{"formula": "In2NAs", "sg": "Pmm2, orthorhombic", "xc": "DFT (LDA)", "volume [Å³/atom]": 20.7}